Calculated properties

At the HSE06 ΔSCF on r2SCAN+rVV10 geometries level, an O atom (in a molecule with no bond to the surface; bonded to H and C; accepting 2 H bonds from O, donating an H bond to O) of intact adsorbed EtOH on α-cristobalite SiO2(101) with 4.9 single silanols per nm² (coverage 0.61 per nm²) (remark: its lab check passed, but had no case like this) shows an O 1s binding energy (referenced to the vacuum level of the adsorbate-free surface, calibrated to one measured line) of 538.92 eV and an oxygen 1s core-electron binding energy shift (ΔCEBE) from the same level in the substrate of 0.97 eV. At the r2SCAN ΔSCF on r2SCAN+rVV10 geometries level, a surface O atom (bonded to 2 Hf, and to Si of the adsorbate; 0.2 Å above the adsorbate-free surface's top heavy atom) beside reacted Si2Cl6 (split into Cl4Si2 (on Hf and O) and 2 × Cl (on Hf)) on bare m-HfO2(-111) surface (coverage = 0.76/nm2) (remark: its lab check passed, but had no case like this; other products may be lower) shows an O 1s binding energy (referenced to the vacuum level of the adsorbate-free surface, calibrated to one measured line) of 536.86 eV, an oxygen 1s core-electron binding energy shift (ΔCEBE) from the same level in the substrate of 1.38 eV, an O 1s core-level shift excluding final-state screening, relative to the same line of the substrate of 0.82 eV and a final-state term of ΔEB(O 1s) relative to the substrate peak of 0.56 eV. At the HSE06 ΔSCF on r2SCAN+rVV10 geometries level, a surface O atom (bonded to H and 2 Al; donating an H bond to O; 2.6 Å below the adsorbate-free surface's top heavy atom) beside intact adsorbed SiMeCl3 on amorphous Al2O3 with 7.2 OH per nm² (coverage 0.90 per nm²) (remark: its lab check passed, but had no case like this; one small patch, and a learned potential made the glass; the surface is metastable, as it has a lower form; at best metastable, as a reacted form is lower; a bond of the surface opens) shows an O 1s binding energy (referenced to the vacuum level of the adsorbate-free surface, calibrated to one measured line) of 537.78 eV and an oxygen 1s core-electron binding energy shift (ΔCEBE) from the same level in the substrate of 1.79 eV.